DFT results

Sr2GeO4 (#11), (100) surface, film 10.8 angstroms in thickness
functional: DFT-PBEsol
γ_surf: 0.62 J/m^2

ordered InSe0.75S0.25 (#6), 2D form, 1L
functional: GW (G₀W₀@r2SCAN)
theoretical Eg: 3.21 eV

Zr6B2CS3 (#2), neutral v_{S} (site 1 of 2), calculated in a cell of 36 atoms
functional: DFT-PBEsol
DOS within ~0.4 eV of EF: 0.338 states/eV per atom

Cu2GaAlSe4 (I-42m), Bi substituting for Se, 1 in 16
functional: DFT-HSE06
remark: doubtful
theoretical max. energy gap near EF: 0.235 eV
measured: undoped CuAl0.5Ga0.5Se2 (alloy): band gap 2.21 eV (single crystal, 10 K, from A exciton series, wavelength-modulated reflectivity)

BaPdSbO6 (P312)
functional: DFT-PBEsol
formation enthalpy: -1.41 eV per atom

GaTeSiAs (#156), 2D form, 3 layers thick
functional: r2SCAN+D4
remark: doubtful
electron affinity χ: 4.89 eV

MgHf3N4 (#221), neutral v_{N} (next to 4 Hf and 2 Mg), calculated in a cell of 32 atoms
functional: DFT-r2SCAN
DOS within ~0.4 eV of EF: 0.181 states/eV per atom

HfSeH2 (#160), neutral v_{H} (site 2 of 2), 32-atom host supercell, chemical potentials taken from the elemental phases
functional: N12
remark: doubtful: it includes the strain energy of another functional's geometry
E_f: 0.34 eV

A15 Nb3Pt, Pb_{Nb}, substitution level 1/24
functional: DFT-r2SCAN
DOS within ~0.4 eV of EF: 0.915 states/eV per atom

Be2Hg5Te7 (Cm), neutral Hg vacancy (site 4 of 5), 42-atom cell
functional: DFT-r2SCAN
remark: doubtful: the moment doesn't fit the electron count, so bands are partly filled on this k-mesh
net spin magnetic moment per cell: 0.664 μ_B
maximum local spin moment: 0.058 μ_B

PbSnSTe (#11), (010) surface, film 10.8 angstroms in thickness
functional: DFT-HSE06
theoretical lowest direct band-gap energy E_dir: 1.162 eV

ordered SrMg0.5Zn0.5 (#123), (110) surface, film 5.5 angstroms in thickness
functional: DFT-r2SCAN
remark: doubtful
DOS within ~0.2 eV of EF: 0.880 states/eV per atom

Pt3Cu2Al10 (#12), neutral v_{Cu}, calculated in a cell of 45 atoms
functional: DFT-PBEsol
DOS within ~0.4 eV of EF: 0.359 states/eV per atom

YTi2Rh3 (#123)
functional: DFT-PBEsol
DOS within ~0.2 eV of EF: 0.748 states/eV per atom
modulus of rigidity (Hill average): 53.58 GPa
Hill-averaged Young's modulus: 144.7 GPa
second-order elastic constant C11: 231.8 GPa
second-order elastic constant C12: 119.3 GPa
second-order elastic constant C13: 120.3 GPa

Mg2Sn5 (#127)
functional: DFT-PBEsol
formation enthalpy: -0.11 eV per atom

Sn3P4 (#166), (11-20) surface, film 6.1 angstroms in thickness
functional: HISS
remark: doubtful: it includes the strain energy of another functional's geometry
γ_surf: 0.57 J/m^2

Cu3NiO4 (#69)
functional: r2SCAN-L
theoretical Eg: 0.00 eV

La4GeAs2 (#122)
functional: optB88-vdW
DOS within ~0.4 eV of EF: 0.841 states/eV per atom

Si3GeSn2 (#156), Pb_{Si} (site 5 of 6), substitution level 1/18
functional: TM
remark: doubtful: it includes the strain energy of another functional's geometry
ΔE_sub: 1.07 eV

Cr2CoGe (#216), (110) surface, film 4.0 angstroms in thickness
functional: DFT-PBEsol
remark: doubtful
γ_surf: 2.03 J/m^2

RhPt (#166), (10-11) surface, film 7.0 angstroms in thickness
functional: DFT-PBEsol
γ_surf: 2.37 J/m^2

orthorhombic GeSe, Si_{Ge}, substitution level 1/16
functional: DFT (LDA)
theoretical max. energy gap near EF: 0.717 eV
theoretical occupied-unoccupied gap: 0.717 eV
measured: undoped GeSe (orthorhombic, Pnma): band gap 1.16 eV

Co4PdAl5 (P4/mmm)
functional: SevenNet-l3i5 (machine-learned potential)
mean atomic volume: 12.2 Å^3/atom

Hf3TiS2Se6 (P3m1), As substituting for Se (site 4 of 6), 1 in 18
functional: HSE06+D3(BJ)
ΔE_sub: 2.37 eV

TaW2MoSe8 (Cm), neutral Se-on-W antisite (site 2 of 2), 24-atom cell
functional: HSE06+D3(BJ)
DOS within ~0.4 eV of EF: 0.140 states/eV per atom

SbP (#2), neutral Sb_{P}, calculated in a cell of 36 atoms
functional: r2SCAN+D3(BJ)
max. displacement of host atoms: 0.237 Å

HgZn3Se2Te2 (#156), Bi_{Se} (next to 4 Zn), substitution level 1/8
functional: r2SCAN+rVV10
ΔE_sub: 2.48 eV

GdPtSi (#109)
functional: DFT-PBEsol
formation enthalpy: -1.18 eV per atom

Y6CoBr10 (P-1), (001) surface, 8.4 Å film
functional: DFT-PBEsol
electron affinity χ: 3.88 eV

Cu7In6 (R-3m), (10-11) surface, 4.4 Å film
functional: DFT-r2SCAN
γ_surf: 0.82 J/m^2

Fr3Cu2AgSb2 (#12)
functional: DFT-PBEsol
hole eff. mass (directional harmonic avg.): 0.646 m0
modulus of rigidity (Hill average): 5.95 GPa
Hill-averaged Young's modulus: 16.11 GPa
highest phonon frequency at q = 0 for the cell used in the calculation: 243.5 cm⁻¹
Poisson's ratio (Voigt–Reuss–Hill average): 0.354
longitudinal wave velocity of the polycrystalline aggregate: 1.975 km/s

La6GeSe5 (#12), (010) surface, film 6.4 angstroms in thickness
functional: DFT-HSE06
remark: doubtful
work function: 2.33 eV